DFT results

Compound; Space group; Case; Method; Remark; Result
Mg2IrSi2; P4/mbm; 193Ir Mössbauer spectrum; r2SCAN; -; "quadrupole splitting ΔE_Q of Ir 6.22 mm/s; iridium electric field gradient (V_zz) 40.4 ×10²¹ V/m²; EFG asymmetry parameter η at the Ir site 0.00"
monoclinic Ta2Fe3Pt4; C2/m, no. 12; -; r2SCAN; -; "tantalum electric field gradient (V_zz) 4.25 ×10²¹ V/m²; EFG asymmetry parameter η at the Ta site 0.05; Ta quadrupolar coupling constant C_Q (absolute value) 326 MHz; highest Ta NQR frequency 69.9 MHz"
tetragonal AgCd2AlO4; I-42m, no. 121; substitutional Si impurity at the Al site, atomic chemical potentials pinned by the products of host decomposition; r2SCAN with HSE06 band edges; "further charges may be stable; Its formation energy is below zero at every Fermi level, so either the crystal takes up this defect in bulk, or a competing phase that would limit it isn't listed"; midgap formation energy -0.79 eV
hexagonal WTe2; P-6m2, no. 187; n-type carriers; r2SCAN + SOC; The undoped crystal's own electrons and holes change the coefficient by 10 μV/K or more up to 10¹⁹ per cm³ at 900 K, and the second set's often at heavier doping and lower temperature too. Those values hang on the gap, and on giving electrons and holes the same relaxation time. r2SCAN usually makes a gap too narrow; "maximum PF/τ at room temperature 21 ×10¹⁰ W/(m K² s); maximum PF/τ at 600 K 50 ×10¹⁰ W/(m K² s); maximum PF/τ at 900 K 70 ×10¹⁰ W/(m K² s)"
I-42d CuAlSe2(101) on I-42d ZnGeP2(101), fit 2; -; -; r2SCAN+rVV10 with dielectric-dependent hybrid r2SCAN band edges; this method missed its lab check; CBO (CuAlSe2 − ZnGeP2) 0.15 eV
orthorhombic Cr2SiO4; Fddd, no. 70; -; r2SCAN + SOC; -; orbital magnetic moment of chromium with spins along the a axis -0.012 μB
monoclinic AgZnPO4; P21/c, no. 14; T = 300 K; r2SCAN; -; intragranular κ_lat along the b axis (grain size 100 nm) 0.91 W/m·K
Mg2Rh9Ir; P4/mmm; 193Ir Mössbauer spectrum; r2SCAN; -; "quadrupole splitting ΔE_Q of Ir -0.40 mm/s; iridium electric field gradient (V_zz) -2.61 ×10²¹ V/m²; EFG asymmetry parameter η at the Ir site 0.00"
hexagonal Sr2PtAuP2; P-6m2, no. 187; 197Au Mössbauer spectroscopy; r2SCAN; -; "quadrupole splitting ΔE_Q of Au 5.26 mm/s; gold electric field gradient (V_zz) 49.6 ×10²¹ V/m²; EFG asymmetry parameter η at the Au site 0.00"
Y2CoIrSi4; Amm2; -; r2SCAN; -; "iridium electric field gradient (V_zz) -8.29 ×10²¹ V/m²; EFG asymmetry parameter η at the Ir site 0.13"
VCo2Zn; P4/mmm; -; r2SCAN + SOC; -; "MCA constant -0.21 MJ/m³; magnetic anisotropy energy (MAE) -0.031 meV per magnetic atom"
monoclinic Cs2Li2US4; C2/m, no. 12; -; r2SCAN+rVV10; -; "Li quadrupolar coupling constant C_Q (absolute value) 0.054 MHz; highest Li NQR frequency 0.031 MHz"